DFT results

Task: estimate the r2SCAN+rVV10 shifted to the HSE06 gap result for triclinic C20H20MnN2O8 (P-1, no. 2).
Answer: calculated onset above band gap 1.71 eV, onset of direct absorption at 10 per μm 5.15 eV, direct absorption at 589 nm 0.00 per μm and efficiency of an ideal solar cell 0.5 μm thick by direct absorption 3.0 %

Task: estimate the r2SCAN shifted to the HSE06 gap + SOC result for orthorhombic Bi2Ir2NbSc (Pmn21, no. 31).
Answer: refractive index at 589 nm (along a) 5.38, refractive index at 589 nm (along b) 5.32 and refractive index at 589 nm (along c) 5.39

Q: What does r2SCAN meta-GGA give for orthorhombic Sc5Ge2Bi2 (Cmce, no. 64)?
A: The field gradient Vzz (Ge) is 4.83 ×10²¹ V/m², the field gradient's asymmetry (Ge) is 0.42, the quadrupole coupling size (Ge) is 22.9 MHz, the highest NQR line (Ge) is 3.76 MHz, the field gradient Vzz (Bi) is -11.0 ×10²¹ V/m² and the field gradient's asymmetry (Bi) is 0.67.

Q: What does r2SCAN meta-GGA give for monoclinic AgRb3F6 (P21/c, no. 14)?
A: The formation energy is -2.32 eV per atom.

Q: What does HSE06 hybrid DFT give for tetragonal CdLiPS4 (I-4, no. 82)?
A: The calculated least direct gap is 4.33 eV and the calculated band gap with spin-orbit coupling is 3.98 eV.

Task: estimate the r2SCAN+U result for RbNaNpF6 (P-31c).
Answer: field gradient Vzz (Rb) -0.90 ×10²¹ V/m², field gradient's asymmetry (Rb) 0.00, quadrupole coupling size (Rb) 2.91 MHz, highest NQR line (Rb) 1.45 MHz, field gradient Vzz (Na) 0.23 ×10²¹ V/m² and field gradient's asymmetry (Na) 0.00

Task: estimate the r2SCAN+U+rVV10 result for rhombohedral Co2PbRbCl8 (R-3, no. 148).
Answer: states at the Fermi level per eV per atom of its element (Pb 6s) 0.71, states at the Fermi level per eV per atom of its element (Pb 6p) 0.007, states at the Fermi level per eV per atom of its element (Co 3d) 0.37 and states at the Fermi level per eV per atom of its element (Cl 3p) 0.44

Task: estimate the r2SCAN+rVV10 result for rhombohedral CuBa2Ge (R3m, no. 160).
Answer: elastic constant (C11) 42.9 GPa, elastic constant (C12) 7.1 GPa, elastic constant (C13) 3.7 GPa, elastic constant (C33) 29.7 GPa, elastic constant (C44) 1.4 GPa and elastic constant (C14) 0.7 GPa

Q: What does r2SCAN meta-GGA give for monoclinic Ce4N2SCl (P2/m, no. 10)?
A: The magnetisation is 0.012 T and the spin polarisation at Fermi level is -5 %.

Q: What does r2SCAN meta-GGA give for tetragonal CuNi4La2Sb3 (P-4m2, no. 115)?
A: The permittivity at 633 nm (ε1) is 1.6 and the permittivity at 633 nm (ε2) is 14.

Q: What does r2SCAN meta-GGA give for trigonal Pd2AgO3 (P-3m1, no. 164)?
A: The r2SCAN gap without the coupling is 0.21 eV.

Task: estimate the r2SCAN meta-GGA result for orthorhombic CuLa3Ge2 (Pnma, no. 62).
Answer: volume 26.9 Å³ per atom

Task: estimate the r2SCAN meta-GGA result for epsilon-SnAg3.
Answer: electrons per atom (filled shells, Ag 4d) 9.8, band centre from the Fermi level (filled shells, Ag 4d) -5.07 eV, electrons per atom (filled shells, Sn 5s) 1.7, band centre from the Fermi level (filled shells, Sn 5s) -7.46 eV, electrons per atom (filled shells, Sn 5p) 3.2 and band centre from the Fermi level (filled shells, Sn 5p) -3.29 eV

Q: What does r2SCAN meta-GGA give for cubic MnCo5Se8 (F-43m, no. 216)?
A: The mean Bader charge (Co) is 0.64 e, the mean Bader charge (Mn) is 1.06 e and the mean Bader charge (Se) is -0.53 e.

Q: What does r2SCAN meta-GGA give for trigonal Ga2SrH2 (P-3m1, no. 164)?
A: The electrons per atom (filled shells, Ga 4s) is 1.1, the band centre from the Fermi level (filled shells, Ga 4s) is -7.38 eV, the electrons per atom (filled shells, Ga 4p) is 2.4, the band centre from the Fermi level (filled shells, Ga 4p) is -3.45 eV, the electrons per atom (filled shells, H 1s) is 1.2 and the band centre from the Fermi level (filled shells, H 1s) is -5.46 eV.

Q: What does r2SCAN meta-GGA give for hexagonal Rh2Mg3Ca (P6/mmm, no. 191)?
A: The mean Bader charge (Ca) is 1.38 e, the mean Bader charge (Mg) is 1.39 e and the mean Bader charge (Rh) is -2.78 e.